Calculated properties

| formula | symmetry | method | result |
|---|---|---|---|
| monoclinic intermetallic MgIr2Cu | C2/m, monoclinic | DFT-r2SCAN | mean atomic volume 14 Å³ per atom |
| monoclinic CBrF3 | P21/c, monoclinic | r²SCAN+rVV10 | mean C Bader volume 3.2 Å³; mean Br Bader volume 35.5 Å³; mean F Bader volume 14.9 Å³ |
| monoclinic AlV3O6 (aluminum vanadium oxide) | C2, monoclinic | r²SCAN+U | average Bader charge of Al 2.57 e; average Bader charge of V 1.91 e; average Bader charge of O -1.38 e |
| Mg5Bi2 | C2/c | r²SCAN+rVV10 | hyperbolic bandwidth 0.00 eV; average interband dielectric loss factor ε″ over the 800–2500 nm band 48 |
| orthorhombic CuScSnS3 (copper scandium tin sulfide) | Pnma, orthorhombic | r²SCAN + SOC | spin-orbit-induced spin splitting in the valence band 0.00 meV; valence-band spin-splitting constant 0.00 eV Å; conduction-band spin splitting Δ_c 0.00 meV; spin-splitting parameter α of the conduction band 0.00 eV Å |
| triclinic KBi(IO3)3(OH) | P-1, triclinic | r²SCAN shifted to the HSE06 gap | long-wavelength refractive index 2.01; optical dielectric constant 4.05; n(589 nm) 2.07; optical birefringence (λ → ∞) 0.150; optical anisotropy Δn (589 nm) 0.166; Abbe coefficient 23 |
| Ti2MoSn | Cmcm | DFT-r2SCAN | number of electrons in occupied 3d states per Ti atom 2.9; occupied Ti 3d band centre relative to E_F -1.70 eV; number of electrons in occupied 4d states per Mo atom 5.5; occupied Mo 4d band centre relative to E_F -1.91 eV; number of electrons in occupied 5s states per Sn atom 1.3; occupied Sn 5s band centre relative to E_F -8.43 eV |
| trigonal SrNbTeO6 | P-31c, trigonal | DFT-r2SCAN | magnitude of the O quadrupole coupling constant 4.93 MHz; position of the highest-frequency peak in the oxygen NQR spectrum 1.46 MHz |
| tetragonal intermetallic ScMgRh4Ga2 | P4/mmm, tetragonal | DFT-r2SCAN | ρλ product along the least favorable axis 20.9 ×10⁻¹⁶ Ω m² |
| tetragonal intermetallic CaYGa2 | P4/mmm, tetragonal | DFT-r2SCAN | D(E_F) 0.47 per eV per atom |
| tetragonal La2Ir3ZnAs4 (lanthanum iridium zinc arsenide) | P-4m2, tetragonal | DFT-r2SCAN | calculated SOC-corrected band gap 0.00 eV |
| monoclinic PbCoTc2O8 (lead cobalt technetium oxide) | C2/m, monoclinic | r²SCAN+U | magnitude of the Co spin magnetic moment with spin-orbit coupling 2.49 μB; magnitude of the Tc spin magnetic moment with spin-orbit coupling 0.39 μB; total spin moment (SOC included) 1.02 μB per formula unit |
| tetragonal Tl5Se2Cl | P4/ncc, tetragonal | r²SCAN+rVV10 | bulk-to-shear modulus ratio 2.06; speed of longitudinal sound waves 2.23 km s⁻¹; shear sound velocity 1.21 km s⁻¹; average speed of sound 1.35 km s⁻¹; Debye temp. 130 K; amorphous limit of the lattice thermal conductivity 0.27 W/(m K) |
| tetragonal Cs2TlVSe4 (cesium thallium vanadium selenide) | I-42m, tetragonal | r²SCAN+rVV10 | number of electrons in occupied 5p states per Cs atom 6.0; band center ε_5p − E_VBM of occupied Cs states -7.80 eV; number of electrons in occupied 6s states per Tl atom 1.8; band center ε_6s − E_VBM of occupied Tl states -3.95 eV; number of electrons in occupied 6p states per Tl atom 1.1; number of electrons in occupied 3d states per V atom 3.7 |
| orthorhombic LaRh3GaB (lanthanum rhodium gallium boride) | Cmcm, orthorhombic | DFT-r2SCAN | average Bader charge of La 1.60 e; average Bader charge of Rh -0.66 e; average Bader charge of Ga 0.22 e; average Bader charge of B 0.16 e |
| monoclinic Nb2Te2Se | C2/m, monoclinic | DFT-r2SCAN | formation energy from the elements -0.7 eV/atom |